Computed values

With r²SCAN, we obtain for Mg2Cd3Se3TeS in Cm an E_f of -1.0 eV/atom.